Simulation summary

[r2SCAN+rVV10] (10-14) surface of NiCl2, top Ni atom (originally bonded to 5 Cl), 1.44 nm² slab cell: Bader charge of the Ni atom = 1.11 e, length of the Ni atom's shortest bond to the surface = 2.30 Å